At the LDA level, Ge$_4$SSe$_3$ [Pm, monoclinic] shows an average electron effective mass of 0.24 mₑ.
According to vdW-DF-C09, Cu$_2$Ni [Fm$\bar{3}$m, cubic] has a lowest zone-centre optic mode frequency (negative when imaginary) of 199.7 cm⁻¹.